Calculated properties

an optimally tuned hybrid (PBE-based) run on wolframite-type WZnO4 finished: optimally tuned short-range exact-exchange fraction = 22.3 %, spread of the WF selected for tuning = 1.08 Å²
DFT (r2SCAN) run on ordered Hf0.5Zr0.5O2 (space group P21/c) finished: weighted surface energy of the Wulff shape = 1.32 J m⁻², area fraction of the dominant facet family in the Wulff shape = 29 %, equilibrium morphology flatness = 1.02, crystal elongation from the Wulff construction = 1.02, sphericity of the Wulff shape = 0.91, 5 nm particle formation energy = -3.635 eV atom⁻¹
r²SCAN+rVV10 run on RhLa3C4 (space group Immm), (015)-oriented surface (remark: perhaps lowered by a distortion) finished: γ_surf = 0.96 J m⁻²
DFT (r2SCAN) run on Ga2Ni2Li2Ge (space group R3m) finished: shear modulus μ = 51.9 GPa, Young modulus = 129 GPa